Computed values

HSE06 run on MoW3O12 (space group Pm), +1.6% biaxial strain in the (001) plane, other dimensions held finished: softest optical mode frequency at q = 0 (negative if unstable) = -188.2 cm⁻¹